cubic MgZrRhNi (#216) | MS0 | mean density of states in a window of roughly ±0.4 eV centred on E<sub>F</sub> 0.640 states/eV per atom
monoclinic La<sub>3</sub>LuO<sub>6</sub> (#6), O-site S (site 1 of 6), 1 in 18 | HSE06 | lattice parameter along the a axis 4.210 Å | length of lattice vector b 6.205 Å | c 6.380 Å | mean dopant–neighbour distance over the 2 closest atoms 2.658 Å
tetragonal W<sub>5</sub>RuIr<sub>4</sub> (#123), (101)-oriented surface, 10.9 Å film | optB88-vdW | work function Φ 4.79 eV
Nb3MoRu2 (P4/mmm), (110) surface, 4.5 Å film | r2SCAN | average nearest-neighbor distance ⟨d<sub>NN</sub>⟩ 2.571 Å | height difference between the highest and lowest nuclei in the film 2.213 Å | closest atom–atom distance 2.546 Å
orthorhombic Mg<sub>3</sub>Y<sub>3</sub>Hg<sub>3</sub>TlIn<sub>2</sub> (#44) | PET-MAD-S 1.6 (machine-learned potential) | bulk modulus K 55 GPa
tetragonal NbRu<sub>3</sub>Ge<sub>2</sub> (#123), neutral missing Ru atom (13-fold site), 24-atom cell | HLE17 | mean density of states in a window of roughly ±0.4 eV centred on E<sub>F</sub> 0.687 states/eV per atom
Ag2CuSnSe4 (I-42m), (100) surface, 5.7 Å film | LDA (remark: doubtful: it includes the strain energy of another functional's geometry) | E<sub>surf</sub> 0.69 J m-2
monoclinic Zr<sub>6</sub>CN<sub>4</sub>O (#5) | HSE06 | mean density of states in a window of roughly ±0.4 eV centred on E<sub>F</sub> 0.241 states/eV per atom | ΔH<sub>mix</sub> relative to Zr<sub>6</sub>C<sub>5</sub>O (C2/m) and Zr<sub>6</sub>N<sub>5</sub>O (C2/m) -28.80 meV/atom
SrCaPtAl (R3m), Au substituting for Pt, 7.69% Au | r2SCAN | lattice parameter along the a axis 4.313 Å | c 23.70 Å | mean dopant–neighbour distance over the 3 closest atoms 2.561 Å | change in average atomic volume 0.391 %
Sc5Fe (C2/m), (110) surface, 12.2 Å film | r2SCAN | work function Φ 2.82 eV
orthorhombic Au<sub>4</sub>CuGa (#65) | HISS+SOC | theoretical energy band gap 0.00 eV
orthorhombic Cd<sub>2</sub>Hg<sub>3</sub>S<sub>3</sub>Se<sub>2</sub> (#44), (010)-oriented surface, 4.2 Å film | HSE06 | theoretical energy band gap 2.17 eV
monoclinic Ba<sub>8</sub>Pd<sub>4</sub>TeS<sub>3</sub> (#12) | PET-OMAD-S+D3(BJ) (machine-learned potential) | VRH shear modulus G 20.14 GPa | modulus of elasticity (Hill average) 51.63 GPa | max. Γ phonon freq. (computed cell) 184.3 cm^-1 | ΔH<sub>mix</sub> relative to Ba<sub>2</sub>PdS (Imma) and Ba<sub>2</sub>PdTe (Imma) 9.320 meV/atom | isotropic Poisson ratio (VRH) 0.282 | speed of sound (longitudinal, polycrystalline) 3.410 km/s
Zr2RhAu6 (C2/m), (100) surface, 12.0 Å film | PBEsol | work function Φ 4.63 eV
orthorhombic TiW<sub>3</sub>N<sub>4</sub> (#44), (100)-oriented surface, 7.1 Å film | r2SCAN | mean density of states in a window of roughly ±0.2 eV centred on E<sub>F</sub> 0.460 states/eV per atom
orthorhombic SrYCuS<sub>3</sub> (#63), neutral Sr on the Y site, 36-atom cell | vdW-DF-cx | theoretical maximum bandgap in the neighbourhood of the Fermi energy 1.380 eV | theoretical electronic gap between occupied and empty levels 0.000 eV
tetragonal LaIrGeN (#129), (100)-oriented surface, 8.1 Å film | HSE06 (remark: doubtful: it includes the strain energy of another functional's geometry) | E<sub>surf</sub> 1.31 J m-2
A-type Gd<sub>2</sub>O<sub>3</sub>, Gd-site Sc, 1 in 12 | PBEsol | net magnetic moment of the simulation cell (spin only) 77 μ_B | maximum atom-resolved spin moment 6.782 μ_B
tetragonal CaYRh<sub>2</sub> (#123), neutral missing Ca atom, 32-atom cell | EV93 | mean density of states in a window of roughly ±0.4 eV centred on E<sub>F</sub> 0.476 states/eV per atom
tetragonal RhPd<sub>2</sub>Cu<sub>5</sub> (#139), (100)-oriented surface, 9.5 Å film | PET-MAD-S 1.6 (machine-learned potential) | E<sub>surf</sub> 1.80 J m-2
trigonal LaAuAsH (#156), (11-20)-oriented surface, 6.5 Å film | PBEsol | E<sub>surf</sub> 0.90 J m-2
tetragonal Ti<sub>3</sub>Co<sub>2</sub> (#123), Co-site Ni (13-fold site), 1 in 16 | PBEsol | mean density of states in a window of roughly ±0.4 eV centred on E<sub>F</sub> 1.114 states/eV per atom | spin polarization P close to the Fermi level 8.83 % | maximum atom-resolved spin moment 0.874 μ_B
monoclinic La<sub>6</sub>CO<sub>5</sub> (#12) | PBEsol | volume per atom 17.2 Å3/atom
rhombohedral Sc<sub>3</sub>Rh<sub>4</sub>Cu (#166), neutral Rh on the Sc site (8-fold site), 32-atom cell | PBEsol | mean density of states in a window of roughly ±0.4 eV centred on E<sub>F</sub> 0.654 states/eV per atom